Calculated properties

low quartz (SiO₂), gallium-for-silicon substitution adjacent to an aluminum-for-silicon substitution, most stable geometry for each charge state / DD-r²SCAN (remark: the supercell may bias an open shell's anisotropy; not checked against measurements) / biaxial strain coefficient of the formation energy ((001) plane, tensile strain positive) in charge state -1, Fermi energy at the valence-band maximum: -87 meV/% / minimum ∂E_form/∂ε over orientations, uniaxial tension along [100] with lateral relaxation, charge state -1, Fermi level at Ev: -53 meV/% / maximum strain derivative of the defect formation energy over orientations, uniaxial tension along [100], charge state -1, Fermi level at the VBM: -28 meV/%
m-HfO₂, silicon-for-hafnium substitution adjacent to a silicon-for-hafnium substitution, most stable geometry for each charge state / r2SCAN (remark: the supercell may bias an open shell's anisotropy; not checked against measurements) / biaxial strain coefficient of the formation energy ((001) plane, tensile strain positive) in charge state +1, Fermi energy at the valence-band maximum: 136 meV/% / ∂E_form/∂ε for [100] uniaxial loading with free lateral relaxation, tensile strain positive, charge +1, Fermi energy at the VBM: 1 meV/%
corundum (Al₂O₃), vacancy on the oxygen sublattice adjacent to a lanthanum-for-aluminum substitution, most stable geometry for each charge state / DD-r²SCAN (remark: the supercell may bias an open shell's anisotropy; not checked against measurements) / biaxial strain coefficient of the formation energy ((001) plane, tensile strain positive) in charge state +1, Fermi energy at the valence-band maximum: -394 meV/% / minimum ∂E_form/∂ε over orientations, uniaxial tension along [100] with lateral relaxation, charge state +1, Fermi level at Ev: -169 meV/% / maximum strain derivative of the defect formation energy over orientations, uniaxial tension along [100], charge state +1, Fermi level at the VBM: -97 meV/%
beta-Ga₂O₃, titanium-for-gallium substitution adjacent to a lithium-for-gallium substitution, most stable geometry for each charge state / r2SCAN (remark: the supercell may bias an open shell's anisotropy; not checked against measurements) / biaxial strain coefficient of the formation energy ((001) plane, tensile strain positive) in charge state +1, Fermi energy at the valence-band maximum: -130 meV/% / ∂E_form/∂ε for [100] uniaxial loading with free lateral relaxation, tensile strain positive, charge +1, Fermi energy at the VBM: -79 meV/%
monoclinic ZrO2 (space group P21/c), Ca on Zr's site next to Nb on Zr's site, in its lowest form at each charge / DD-r²SCAN (remark: the pair may not be bound; the supercell may bias an open shell's anisotropy; not checked against measurements) / biaxial strain coefficient of the formation energy ((001) plane, tensile strain positive) in charge state -3, Fermi energy at the valence-band maximum: -263 meV/% / ∂E_form/∂ε for [100] uniaxial loading with free lateral relaxation, tensile strain positive, charge -3, Fermi energy at the VBM: -182 meV/%